Simulation summary

## S7 Se1 W4 [P3m1, #156], shear strain of +3.6% between the [1-100] and [0001] directions
PBE+D3(BJ) results
direction-averaged hole mass m_h (harmonic mean): 0.822 m0
E_strain: 1.527 meV/atom
τ_shear: 0.732 GPa

## 21R-SiC, +1% (11-20) biaxial strain
GFN1-xTB (tight binding) results
direction-averaged hole mass m_h (harmonic mean): 0.970 m0
E_strain: 3.147 meV/atom
⟨σ_∥⟩ (tension positive): 4.423 GPa
lab value: unstrained SiC (α, hexagonal, P63mc): hole mass = 1 m_e

## SrCaTe2 [P4/mmm]
rVV10 results
direction-averaged hole mass m_h (harmonic mean): 0.322 m0
modulus of rigidity (Hill average): 22.74 GPa
polycrystalline Young's modulus (Hill): 56.52 GPa
c11: 65.24 GPa
c12: 32.34 GPa

## Cd10 S1 Se9 [Cm, #8], shear strain of +4.5% between the [010] and [100] directions
PBEsol results
direction-averaged hole mass m_h (harmonic mean): 0.147 m0
E_strain: 3.197 meV/atom
τ_shear: 0.823 GPa

## GaAl3N4 [Pm], -1% uniaxial strain along [100]
PBE results
direction-averaged hole mass m_h (harmonic mean): 0.667 m0
E_strain: 1.156 meV/atom
uniaxial stress (tension positive): -3.265 GPa

## Ge1 Mg1 Sr1 [F-43m, #216], in the CaMgGe lattice
LDA results
direction-averaged hole mass m_h (harmonic mean): 0.468 m0
modulus of rigidity (Hill average): 27.84 GPa
polycrystalline Young's modulus (Hill): 73.25 GPa
c11: 124.2 GPa
c12: 37.33 GPa

## Al1 N5 Y4 [R-3m, #166]
optB88-vdW results
direction-averaged hole mass m_h (harmonic mean): 0.406 m0

## gamma-CuI [F-43m, #216], (111) biaxial strain, ε_∥ = -2.25%, ε_⊥ = 0
LDA results
direction-averaged hole mass m_h (harmonic mean): 0.361 m0
lab value: unstrained CuI (γ, F-43m): hole mass = 1.4 m_e

## AlNbO4 [Imm2], +1% biaxial strain in the (001) plane
PBEsol results
remark: doubtful
direction-averaged hole mass m_h (harmonic mean): 1.579 m0

## corundum-type In2O3 [R-3c], -1.6% biaxial strain in the (0001) plane
PBEsol results
remark: doubtful
direction-averaged hole mass m_h (harmonic mean): 1.339 m0

## As1 Ga6 N5 [P31m, #157], (0001) biaxial strain, ε_∥ = +1.6%, ε_⊥ = 0
PBE results
direction-averaged hole mass m_h (harmonic mean): 0.265 m0
E_strain: 6.906 meV/atom
⟨σ_∥⟩ (tension positive): 5.099 GPa

## Ge3 O8 Zr1 [P-4m2, #115]
LDA results
direction-averaged hole mass m_h (harmonic mean): 1.337 m0

## Hf1 O1 S3 Sn1 [Cm, #8], +1.2% [010] uniaxial strain
r2SCAN results
direction-averaged hole mass m_h (harmonic mean): 1.084 m0
E_strain: 1.232 meV/atom
uniaxial stress (tension positive): 1.642 GPa

## Bi1 F3 [Pm-3m, #221]
PBE results
direction-averaged hole mass m_h (harmonic mean): 0.285 m0
modulus of rigidity (Hill average): 22.50 GPa
polycrystalline Young's modulus (Hill): 60.35 GPa
c11: 164.6 GPa
c12: 12.56 GPa

## Ba1 O6 Sr1 Ti2 [Imm2, #44]
PBE results
remark: doubtful
direction-averaged hole mass m_h (harmonic mean): 1.286 m0

## Al1 In1 O3 [R3, #146]
LDA results
remark: doubtful
direction-averaged hole mass m_h (harmonic mean): 2.598 m0

## α-KBH4 [F-43m, #216], -1% [110] uniaxial strain
WC results
direction-averaged hole mass m_h (harmonic mean): 1.427 m0
E_strain: 0.184 meV/atom
uniaxial stress (tension positive): -0.232 GPa

## Ba1 O6 Sr1 Ti1 Zr1 [Pmmm, #47]
r2SCAN results
remark: doubtful
direction-averaged hole mass m_h (harmonic mean): 1.353 m0

## Hg1 Mg3 S3 Se1 [P3m1, #156]
GLLB-SC results
direction-averaged hole mass m_h (harmonic mean): 0.521 m0

## GeSi2O6 [C2]
PBE results
remark: doubtful
direction-averaged hole mass m_h (harmonic mean): 3.362 m0

## Ge1 O3 Zr1 [I4/m, #87], at a pressure of 1.5 GPa
rev-vdW-DF2 results
remark: doubtful
direction-averaged hole mass m_h (harmonic mean): 1.845 m0

## O5 Si1 W1 [I4mm, #107]
r2SCAN results
remark: doubtful
direction-averaged hole mass m_h (harmonic mean): 1.339 m0

## Mg1 O5 Zn4 [R3m, #160], -1.5% (0001) biaxial strain
PBEsol results
direction-averaged hole mass m_h (harmonic mean): 0.606 m0
E_strain: 3.812 meV/atom
⟨σ_∥⟩ (tension positive): -3.381 GPa

## Cl6 K3 Sc1 [Fm-3m, #225]
SCAN results
remark: doubtful
direction-averaged hole mass m_h (harmonic mean): 2.175 m0